DFT results

a-SiO₂ terminated by OH at an areal density of 4.1 nm⁻², band of the bend of OH bonded to Si (mixed with the Si-O stretch of OH bonded to Si; one mode per cell) at the reacting site after the step O-H* + SiHCl3 → O-SiHCl2* + HCl, 1.5 nm² supercell by GGA-PBEsol (remark: not checked against measurements; one small patch, and a learned potential made the glass; the product may have lower forms) → infrared intensity (per cell, field normal to the surface) 64 km/mol
Si(001)(2×1)-H, band of the wag of SiH2 bonded to two Si (2 modes per cell) at the reacting site before the step H* + H* → H2(g) (with both atoms from the first of two neighbouring top atoms that aren't dimerised (SiH-H and SiH-H); each site atom also has an outer H), 2.4 nm² supercell by GGA-PBEsol (remark: not checked against measurements) → infrared intensity (per cell, field normal to the surface) 0.0 km/mol
β-Si₃N₄(0001) surface terminated with 6.0 NH₂ and 6.0 NH per nm², band of the bend of CH bonded to two C and Hf (the 5th highest in wavenumber of 5 such; 3 modes per cell) at the reacting site after the step N-H* + HfCp(NMe2)3 → N-Hf(C5H5)(NMe2)2* + HNMe2, 1.5 nm² supercell by r2SCAN+rVV10 (remark: not checked against measurements; the product may have lower forms) → infrared intensity (per cell, field normal to the surface) 26 km/mol
hydroxylated monoclinic HfO2(001), with 7.6 bridging OH per nm², band of the symmetric C-H stretch of CH3 bonded to Si (3 modes per cell) at the reacting site after the step O-H* + SiMe3(NMe2) → O-SiMe3* + HNMe2, 1.1 nm² cell by r2SCAN+rVV10 (remark: not checked against measurements; the product may have lower forms) → infrared intensity (per cell, field normal to the surface) 1.3 km/mol
2×1-reconstructed (100) face of germanium with one hydrogen atom chemisorbed on every dimer atom, band of the Hf-N stretch of N bonded to two C and Hf (mixed with the rock of CH3 bonded to C; the higher in wavenumber of 2 such; one mode per cell) at the reacting site after the step Ge-H* + Hf(NEtMe)4 → Ge-Hf(NEtMe)3* + HNEtMe, 1.3 nm² supercell by GGA-PBEsol (remark: not checked against measurements; the product may have lower forms) → infrared intensity (per cell, field normal to the surface) 9.2 km/mol